First-principles data

[HSE06 on r2SCAN geometries] amorphous mixed oxide of indium, gallium and zinc in the atomic proportions 1:2:1, O atom (bonded to 2 In and 1 Ga; 3.58 Å from the defect) at interstitial H (charge -1; as H on metal; nearest metals Zn at 1.7 Å, Ga at 1.9 Å, Zn at 2.6 Å, Ga at 2.9 Å and In at 3.0 Å) (remark: such values missed their lab check; a learned potential made the glass; usually not the lowest form at this charge; includes a lasting rearrangement of the glass): C_Q(¹⁷O) = 5.65 MHz
[HSE06 on r2SCAN geometries] Zr-doped In2O3 (Ia-3, 9.5×10²⁰ cm⁻³, 3.12% of In sites substituted), periodic array of neutral dopants, site beside 6 O, at the undoped r2SCAN lattice, site symmetry 2, no spin-orbit coupling (remark: this method missed its lab check; another form is close in energy, and other methods may prefer it): EF − E_VBM = 3.783 eV, optical band gap widening = 1.208 eV, electron conductivity effective mass = 0.378 m_e, bare plasma frequency ωp = 1.87 eV
[RPBE at r2SCAN's lattice] monoclinic HfO2 [P21/c], C on O's site next to Lu on Hf's site, charge +2, at a 3-fold site of O, C1 symmetry: d_min(C–O) at the defect = 1.380 Å
[DFT-PBEsol] an N vacancy in a stack of amorphous SiO2 between TiN(001) electrodes with 1.7 more O per nm², 4.2 Å inside the electrode from interface 1, at a site bonded to 6 Ti, 8.6×10¹³ per cm² (remark: one site in one model; only its sign was checked against measurements): electron barrier shift (positive for an increase in effective work function) = 0.00 eV
[CCSD(T)//PBE0-D3(BJ)] gas-phase reaction Se(OH)2 → Se(OH) + OH (remark: not checked against measurements): BDE at 298 K = 283.9 kJ mol⁻¹
[HSE06-D3(BJ)//r2SCAN+rVV10] amorphous SiO2 with 4.1 OH per nm², reaction O-H* + Sn(NMe2)4 → O-Sn(NMe2)3* + HNMe2 (first ligand exchange), 1.45 nm² cell (remark: not checked against measurements; one patch of a glass that a learned potential made): adsorption energy of the reactant before it reacts (negative values mean binding) = -1.67 eV, energy of reaction between isolated reactants and isolated products = -1.62 eV, ΔE_rxn from the separated reactants to the separated products, at the most favourable site found = -1.71 eV, pre-desorption reaction energy, from separated reactants to adsorbed products = -1.96 eV, E_des of the gaseous product = 0.34 eV
[r2SCAN + SOC + Boltzmann transport with a constant mean free path] ScAgSn [P-62m, #189], r2SCAN structure (remark: the same calculation in r2SCAN missed its lab check; so anisotropic that a polycrystal's value can lie far from the mean): ordinary Hall coefficient for B ∥ a and ωcτ ≪ 1 at 295 K (RH < 0 for electrons) = -23.3 ×10⁻¹⁰ m³/C, low-field ordinary Hall coefficient RH at 295 K for B ∥ c = 47.7 ×10⁻¹⁰ m³/C, ordinary ⟨RH⟩ (295 K, B → 0, orientation average) = 0.392 ×10⁻¹⁰ m³/C
[HSE06 on r2SCAN geometries] amorphous In-Zn oxide (In:Zn = 1:3), O atom (bonded to 4 Zn; 3.67 Å from the defect) at interstitial H (charge -1; as a hydroxyl; nearest metals In at 2.4 Å, Zn at 2.5 Å, Zn at 2.6 Å, Zn at 2.8 Å and Zn at 2.9 Å) (remark: such values missed their lab check; a learned potential made the glass; it may ionize in a larger cell; metals trap two of the electrons, and in HSE06 such forms are almost never as stable as charge +1; includes a lasting rearrangement of the glass): C_Q(¹⁷O) = -1.75 MHz
[rev-vdW-DF2] CH2CHCH2NC adsorbed on Ni-terminated δ-Ni2Si(100) (axes b < a < c): shortest C–Ni bond length between adsorbate and surface = 1.79 Å, maximum C–N bond distance in the adsorbate = 1.43 Å, longest carbon-carbon bond length in the adsorbate = 1.52 Å
[DFT-PBEsol] YAl [Cmcm, #63], random distribution of Y on the Al sublattice, 6.2 per 100 lattice sites, or 12% of the Al sites (remark: even the perfect host changes shape in PBEsol, so it may not keep this structure; a cell changed shape, which a film might not allow): electronic density of states at the Fermi energy, N(EF) = 1.1 states/(eV atom)
[PBEsol + Landauer transport] (213) twin boundary in θ-CuAl2 (remark: the same calculation in r2SCAN missed its lab check on pure metals' clean boundaries; may include another fault beside the boundary): area-specific resistance = 0.593 fΩ m², mean reflection coefficient for electrons = 37.8 %, ballistic Landauer conductance per unit area = 0.6383 ×10¹⁵ S/m²
[r2SCAN + transition-state theory with r2SCAN vibrations] Ru2Si [Pnma], Ru-Si divacancy (remark: this method missed its lab check on diffusion in compounds; its lowest form is 2 × Ru vacancy plus Ru on Si's site; a lower path may exist; uses lower magnetic states in which it wasn't relaxed): log10(D_defect,a / cm² s⁻¹) at 300 °C = -20.1
[B2GP-PLYP-D3(BJ)//ωB97X-D3(BJ)] dissociative electron ionisation of isolated MoH(CO) (products: MoH, CO⁺, 2 e⁻) (remark: not checked against measurements): 0 K thermochemical threshold energy = 14.95 eV
[DFT-PBEsol] Ir [Fm-3m], in uniaxial strain normal to (100), lateral lattice held: tensile stress (true) at 1.2% extension = 7.47 GPa, tensile stress (true) at 3% extension = 17.6 GPa, tensile stress (true) at 6% extension = 31.7 GPa, tensile stress (true) at 9% extension = 42.7 GPa
[PBEsol ΔSCF on r2SCAN+rVV10 geometries] bare NiSi(010), in the setting Pnma, whose b is the shortest axis, P atom (in Cl2P; bonded to 2 Cl, and to 2 Si of the surface) of reacted PCl3 (split into Cl2P (on Ni and Si) and Cl (on Si)), coverage 0.89 per nm² (remark: its lab check passed, but had no case like this; the thin slab distorts; the surface is metastable, as it has a lower form; other products may be lower): P 2p3/2 core-level binding energy relative to EF (calibrated against one experimental peak) = 131.16 eV
[DFT-HSE06] SiO2/Si(001) structure after nitridation, N atom (bonded to 3 Si at 1.72 to 1.80 Å; 3.5 Å from the defect's centre; 0.4 Å into the amorphous SiO2 from the interface) at a Si dangling bond (backed by three Si) (charge 0; spin moment 1 μB; 1.4 Å into the Si from the interface) in a stack (remark: one small model of the interface): nitrogen partial atomic charge (IAO scheme, ground state) = -1.09 e